Formula, Space group, System, Method, Remark, "Step binding energy (most stable step site vs. most stable terrace site, positive if the step is favored) [eV]", Shift in step-edge energy per unit length for terrace-to-step transfer of selenium [meV/Å], log₁₀(θ_step/θ_terrace) for the most favorable step and terrace sites in the dilute Boltzmann limit at 25 °C, log₁₀(θ_step/θ_terrace) for the most favorable step and terrace sites in the dilute Boltzmann limit at 200 °C, log₁₀(θ_step/θ_terrace) for the most favorable step and terrace sites in the dilute Boltzmann limit at 400 °C
Cu, No. 225, "atomic Se adsorbate on the (111)-oriented surface, unreconstructed, with the A step (close-packed, with a square microfacet), on the vicinal (557) surface with terraces 12.4 Å wide, one Se per 7.6 Å of step", DFT-PBEsol, not checked against measurements, 0.54, -72, 9.2, 5.8, 4.1